In2CTe (R3m), Bi substituting for Te, 1 in 7 | PBE+D4 (remark: doubtful: it includes the strain energy of another functional's geometry) | substitution energy: 1.21 eV